First-principles data

β-selenium dioxide, p-type transport
functional: HSE06 + spin-orbit coupling
Seebeck coefficient at 600 K (doping 1e+18 per cm³): 724 μV/K
Seebeck coefficient at 600 K (doping 1e+19 per cm³): 526 μV/K
Seebeck coefficient at 600 K (doping 1e+20 per cm³): 330 μV/K
Seebeck coefficient at 600 K (doping 1e+21 per cm³): 157 μV/K